| crystal | system | method | remark | C_Q(⁶⁷Zn) [MHz] |
|---|---|---|---|---|
| InGaZnO4 with an amorphous structure | Zn atom (bonded to 4 O; 2.37 Å from the defect) at an O vacancy holding two H (charge +2; as one H on metal and a hydroxyl; the missing O was bonded to 1 In, 1 Ga and 1 Zn; nearest metals Ga at 1.8 Å, In at 2.4 Å, Zn at 2.5 Å, Zn at 3.0 Å and Ga at 3.6 Å) | LAK on r2SCAN geometries | such values missed their lab check; a learned potential made the glass; the sign means little, as η is near 1 | -41.6 |